Computed values

Task: estimate the PBEsol result for Cu$_2$BeGeS$_4$ (#5) (remark: doubtful: it relaxed to a cell whose proportions differ from the given one's by over 8%).
Answer: onset of strong absorption (10 per μm) 1.717 eV, reflectance at 589 nm 31.48 %, refractive index at 589 nm 3.006, extinction coefficient at 589 nm 1.224, refractive index at 193 nm 2.508 and extinction coefficient at 193 nm 1.679

Q: What does MGGAC give for SnGeO2 (Pc)?
A: The onset of strong absorption (10 per μm) is 3.371 eV, the reflectance at 589 nm is 19.25 %, the refractive index at 589 nm is 2.564, the extinction coefficient at 589 nm is 0.000, the refractive index at 193 nm is 1.704 and the extinction coefficient at 193 nm is 1.206.

Task: estimate the PBEsol result for ZrLuNO$_2$ (#74).
Answer: onset of strong absorption (10 per μm) 2.617 eV, reflectance at 589 nm 25.58 %, refractive index at 589 nm 3.037, extinction coefficient at 589 nm 0.158, refractive index at 193 nm 2.344 and extinction coefficient at 193 nm 1.236

Task: estimate the HSE06 result for cubic ZrPbO$_3$ (#221).
Answer: onset of strong absorption (10 per μm) 4.356 eV, reflectance at 589 nm 16.55 %, refractive index at 589 nm 2.372, extinction coefficient at 589 nm 0.000, refractive index at 193 nm 2.657 and extinction coefficient at 193 nm 1.192
Experiment gives ZrPbO3 (Pbam) a refractive index of 2.2 (at 589 nm, greatest principal value).

Task: estimate the HSE06 result for Ta2O5 (C2/m) (at 3 GPa).
Answer: onset of strong absorption (10 per μm) 4.670 eV, reflectance at 589 nm 12.84 %, refractive index at 589 nm 2.117, extinction coefficient at 589 nm 0.000, refractive index at 193 nm 2.315 and extinction coefficient at 193 nm 0.889
When Ta2O5 (phase not stated) at ambient pressure is measured, the refractive index is 2.28 (at 400 nm).

Task: estimate the DD-RSH-CAM result for Al$_4$Ga$_2$P$_5$As (#156) ((0001) plane strained biaxially by -4.5%).
Answer: onset of strong absorption (10 per μm) 3.943 eV, reflectance at 589 nm 24.84 %, refractive index at 589 nm 2.987, extinction coefficient at 589 nm 0.000, refractive index at 193 nm 2.184 and extinction coefficient at 193 nm 3.191

Q: What does SOGGA11-X give for GaPbInF$_6$ (#149)?
A: The onset of strong absorption (10 per μm) is 5.764 eV, the reflectance at 589 nm is 5.497 %, the refractive index at 589 nm is 1.613, the extinction coefficient at 589 nm is 0.000, the refractive index at 193 nm is 2.082 and the extinction coefficient at 193 nm is 0.492.

Task: estimate the HSE06 result for Zn$_2$PbSrCl$_8$ (#82) (in the SrCaZn$_2$Cl$_8$ lattice).
Answer: onset of strong absorption (10 per μm) 5.675 eV, reflectance at 589 nm 9.869 %, refractive index at 589 nm 1.916, extinction coefficient at 589 nm 0.000, refractive index at 193 nm 2.387 and extinction coefficient at 193 nm 0.999

Task: estimate the HSE06 result for TaSrNO$_2$ (#26) (+2% uniaxial strain parallel to [010]).
Answer: onset of strong absorption (10 per μm) 4.003 eV, reflectance at 589 nm 16.65 %, refractive index at 589 nm 2.378, extinction coefficient at 589 nm 0.000 and refractive index at 193 nm 2.239

Task: estimate the revM11 result for CsSnBr3 (P4/mbm) (on the lattice of CsPbBr3).
Answer: onset of strong absorption (10 per μm) 6.379 eV, reflectance at 589 nm 7.765 %, refractive index at 589 nm 1.773, extinction coefficient at 589 nm 0.000, refractive index at 193 nm 2.399 and extinction coefficient at 193 nm 0.176

Q: What does PBEsol give for Ta$_2$ScLuN$_4$O$_2$ (#42)?
A: The onset of strong absorption (10 per μm) is 1.935 eV, the reflectance at 589 nm is 35.55 %, the refractive index at 589 nm is 3.842, the extinction coefficient at 589 nm is 0.632, the refractive index at 193 nm is 1.904 and the extinction coefficient at 193 nm is 1.659.

Task: estimate the MGGAC result for Hf$_2$TeSeH$_2$Br$_2$ (#6).
Answer: onset of strong absorption (10 per μm) 2.560 eV, reflectance at 589 nm 25.38 %, refractive index at 589 nm 3.030, extinction coefficient at 589 nm 0.001, refractive index at 193 nm 1.941 and extinction coefficient at 193 nm 1.736

Q: What does r2SCAN give for AgLi$_2$F$_3$ (#164) (under 4.5 GPa pressure)?
A: The onset of strong absorption (10 per μm) is 4.391 eV, the reflectance at 589 nm is 7.385 %, the refractive index at 589 nm is 1.746, the extinction coefficient at 589 nm is 0.000, the refractive index at 193 nm is 1.644 and the extinction coefficient at 193 nm is 0.696.

Task: estimate the LDA result for 8H-SiC (P63mc).
Answer: onset of strong absorption (10 per μm) 4.540 eV, reflectance at 589 nm 22.78 %, refractive index at 589 nm 2.826, extinction coefficient at 589 nm 0.000, refractive index at 193 nm 3.880 and extinction coefficient at 193 nm 1.975
As measured, SiC (phase not stated) has a refractive index of 2.654.

Task: estimate the HSE06 result for Sr2ZnPAs (Cmc21) (at 4 GPa).
Answer: onset of strong absorption (10 per μm) 2.541 eV, reflectance at 589 nm 30.11 %, refractive index at 589 nm 3.419, extinction coefficient at 589 nm 0.205, refractive index at 193 nm 1.563 and extinction coefficient at 193 nm 2.060

Task: estimate the PBE0 result for FeBa$_2$H$_6$ (#225).
Answer: onset of strong absorption (10 per μm) 5.532 eV, reflectance at 589 nm 10.53 %, refractive index at 589 nm 1.961, extinction coefficient at 589 nm 0.000, refractive index at 193 nm 2.516 and extinction coefficient at 193 nm 0.292